Simulation summary

* O15 Sb3 Sr5 Ta1 in P3m1: GGA-PBEsol direction-averaged hole mass mh (harmonic mean) 1.524 mₑ